Simulation summary

- VSn2S6 in P-3m1, +2% biaxial strain in the (0001) plane: r2SCAN+D3(BJ) DOS within ~0.2 eV of EF 0.337 states/eV per atom, DOS spin polarization near EF 90.83 %, largest atomic spin magnetic moment 1.379 Bohr magnetons
- SnGe in R-3m: rev-vdW-DF2 (remark: doubtful) average vF 7.032 10⁵ m/s
- Ge1 P1, 2D sheet, -2.4% biaxial strain in its plane: PW91 (remark: doubtful) CBM effective mass 0.84 m0
- Cs4 I12 Sn1 Zr1 in No. 166: PBE formation energy from the elements -1.2 eV/atom